Mg6ZnO7 (R-3m), +1% uniaxial strain along [11-20]; rigid-ion Morse (force field); total energy per atom referenced to zero strain 0.748 meV atom⁻¹; σ_uniaxial (tensile > 0) 2.515 GPa
cadmium tin oxide CdSn3O4, 2D sheet, +2% uniaxial strain in its plane, at right angles to a shortest lattice vector; PBEsol; total energy per atom referenced to zero strain 2.629 meV atom⁻¹; uniaxial stress as force per unit width (positive for tension) 1.219 N/m
Ba2ZrTiO6 (Amm2), +1.5% biaxial strain in the (001) plane; PET-OMat-S (machine-learned potential); total energy per atom referenced to zero strain 5.531 meV atom⁻¹; ⟨σ_∥⟩ (tension positive) 3.982 GPa
GaInAsSb (No. 25), +6.75% shear strain between [100] and [010]; PET-OMat-S (machine-learned potential); total energy per atom referenced to zero strain 7.384 meV atom⁻¹; shear stress τ 1.176 GPa
MgPb3O4 (I4mm), +2.25% biaxial strain in the (001) plane; LDA; total energy per atom referenced to zero strain 7.943 meV atom⁻¹; ⟨σ_∥⟩ (tension positive) 3.060 GPa
In2PAs (No. 160), +2.4% biaxial strain in the (11-20) plane; MACE-MPA-0 (machine-learned potential); total energy per atom referenced to zero strain 10.56 meV atom⁻¹; ⟨σ_∥⟩ (tension positive) 2.454 GPa
cadmium zinc oxide CdZnO2 (No. 160), +2% biaxial strain in the (0001) plane; PBE+D3(BJ); total energy per atom referenced to zero strain 5.311 meV atom⁻¹; ⟨σ_∥⟩ (tension positive) 2.985 GPa
HfZrGe2O8 (P2), +1% biaxial strain in the (100) plane; PBE; total energy per atom referenced to zero strain 1.496 meV atom⁻¹; ⟨σ_∥⟩ (tension positive) 1.853 GPa
Tl2As2SnS6 (P-3), +2.4% biaxial strain in the (0001) plane, other dimensions held; r2SCAN; total energy per atom referenced to zero strain 10.48 meV atom⁻¹; ⟨σ_∥⟩ (tension positive) 2.634 GPa
In3GaAl2N6 (Cm), -3% uniaxial strain along [100], other dimensions held; PBEsol; total energy per atom referenced to zero strain 10.20 meV atom⁻¹; σ_uniaxial (tensile > 0) -8.059 GPa
Al4Te2SeS (P3m1), +3% biaxial strain in the (0001) plane; CHGNet 0.3.0+D3(BJ) (machine-learned potential); total energy per atom referenced to zero strain 8.867 meV atom⁻¹; ⟨σ_∥⟩ (tension positive) 1.649 GPa
Zn2AsBr (No. 160), +0.75% uniaxial strain along [11-20]; r2SCAN; total energy per atom referenced to zero strain 0.255 meV atom⁻¹; σ_uniaxial (tensile > 0) 0.461 GPa
Ga2AlP3 (I-4m2), -2.4% biaxial strain in the (001) plane; PBE; total energy per atom referenced to zero strain 10.67 meV atom⁻¹; ⟨σ_∥⟩ (tension positive) -3.422 GPa
gallium aluminum nitride GaAlN2 (No. 156), +1% biaxial strain in the (0001) plane; PW91 (remark: doubtful: it includes the strain energy of another functional's geometry); total energy per atom referenced to zero strain -6.232 meV atom⁻¹
Sc2GaAlO6 (P-6m2), -1.2% biaxial strain in the (11-20) plane; SevenNet-0 (machine-learned potential); total energy per atom referenced to zero strain 2.749 meV atom⁻¹; ⟨σ_∥⟩ (tension positive) -3.339 GPa
wurtzite GaN, +2% uniaxial strain along [1-100]; LDA; total energy per atom referenced to zero strain 3.945 meV atom⁻¹; σ_uniaxial (tensile > 0) 5.829 GPa
indium gallium arsenide InGaAs2 (No. 8), -1.2% uniaxial strain along [100]; MACE-MPA-0 (machine-learned potential); total energy per atom referenced to zero strain 0.789 meV atom⁻¹; σ_uniaxial (tensile > 0) -0.776 GPa
Ni4TiSiO8 (No. 216), +0.8% uniaxial strain along [001]; SevenNet-l3i5 (machine-learned potential); total energy per atom referenced to zero strain 0.342 meV atom⁻¹; σ_uniaxial (tensile > 0) 1.348 GPa
ZrHfO4 (P-4m2), +2% biaxial strain in the (001) plane, other dimensions held; PBEsol; total energy per atom referenced to zero strain 15.54 meV atom⁻¹; ⟨σ_∥⟩ (tension positive) 11.40 GPa
Ca2SiO4 (P21/c), -3% uniaxial strain along [100]; PBEsol; total energy per atom referenced to zero strain 4.482 meV atom⁻¹; σ_uniaxial (tensile > 0) -3.359 GPa
zinc tin fluoride ZnSnF6 (No. 6), -4.5% biaxial strain in the (100) plane, other dimensions held; PET-OMAD-S (machine-learned potential); total energy per atom referenced to zero strain 23.39 meV atom⁻¹; ⟨σ_∥⟩ (tension positive) -6.593 GPa
defect chalcopyrite HgGa2Se4 (I-4), +1% biaxial strain in the (001) plane; PET-MAD-S 1.6 (machine-learned potential); total energy per atom referenced to zero strain 0.687 meV atom⁻¹; ⟨σ_∥⟩ (tension positive) 0.419 GPa
CuPt-type InGaP2, +1% biaxial strain in the (0001) plane; PBE; total energy per atom referenced to zero strain 1.953 meV atom⁻¹; ⟨σ_∥⟩ (tension positive) 1.379 GPa
lithium tantalum niobium oxide Li2TaNbO6 (No. 146), +3.6% uniaxial strain along [0001]; MACE-MPA-0 (machine-learned potential); total energy per atom referenced to zero strain 8.356 meV atom⁻¹; σ_uniaxial (tensile > 0) 7.007 GPa
Cd4Se3S (No. 221), +1% biaxial strain in the (001) plane; PBEsol; total energy per atom referenced to zero strain 1.641 meV atom⁻¹; ⟨σ_∥⟩ (tension positive) 1.333 GPa
platinum nickel germanide PtNiGe (No. 6), +1% uniaxial strain along [001]; SevenNet-0 (machine-learned potential); total energy per atom referenced to zero strain 0.181 meV atom⁻¹; σ_uniaxial (tensile > 0) 0.379 GPa
Cd5S2SeTe2 (No. 160), -0.75% uniaxial strain along [0001]; PBEsol; total energy per atom referenced to zero strain 0.302 meV atom⁻¹; σ_uniaxial (tensile > 0) -0.440 GPa
tungsten selenide WSe3 (No. 113), +1.6% biaxial strain in the (001) plane, other dimensions held; GFN1-xTB (tight binding) (remark: doubtful: it relaxed to a cell whose proportions differ from the given one's by over 8%); total energy per atom referenced to zero strain 1.212 meV atom⁻¹; ⟨σ_∥⟩ (tension positive) 0.354 GPa
Hg4SSe3 (P3m1), +1.2% biaxial strain in the (0001) plane; r2SCAN; total energy per atom referenced to zero strain 2.072 meV atom⁻¹; ⟨σ_∥⟩ (tension positive) 0.979 GPa
trigonal Te, +0.8% uniaxial strain along [11-20]; PET-OMAD-S+D3(BJ) (machine-learned potential) (remark: doubtful); total energy per atom referenced to zero strain -0.097 meV atom⁻¹; σ_uniaxial (tensile > 0) -0.061 GPa
CdZnS2 (P-4m2), -4.5% biaxial strain in the (001) plane, other dimensions held; PET-MAD-S 1.6 (machine-learned potential); total energy per atom referenced to zero strain 43.29 meV atom⁻¹; ⟨σ_∥⟩ (tension positive) -7.622 GPa
InGaAl2N4 (P3m1), +2% uniaxial strain along [0001]; PET-MAD-S 1.6 (machine-learned potential); total energy per atom referenced to zero strain 4.897 meV atom⁻¹; σ_uniaxial (tensile > 0) 6.636 GPa